harmonic transition-state theory on RPBE//rev-vdW-DF2 gives the reaction Al(N(CH3)2)2(CH3)* → Al(N(CH3)2)(CH3)* + N(CH3)2* on Al-terminated Al3Ta(110) a lg(k_fwd/s⁻¹) at 200 °C of 4.0, a lg(k_fwd/s⁻¹) at 300 °C of 5.6, a lg(k_fwd/s⁻¹) at 400 °C of 6.7, a log10 of the reverse rate constant in s⁻¹ at 300 °C, per site at unit coverages of 4.9 and a reactive sticking coefficient at 300 °C (log10) of -4.1.
r2SCAN + a Boltzmann size-effect model gives Heusler Cu2ZrAl (Fm-3m) ((110) top surface, current in that plane and perpendicular to [1-10], single crystal with fully diffuse surfaces) (remark: not checked against measurements; its bulk resistivity comes from a calculation that missed its lab check) an electrical resistivity as a 5 nm thin film at 295 K of 24.9 μΩ-cm, an electrical resistivity as a 10 nm thin film at 295 K of 21.1 μΩ-cm and an electrical resistivity as a 20 nm thin film at 295 K of 19.0 μΩ-cm.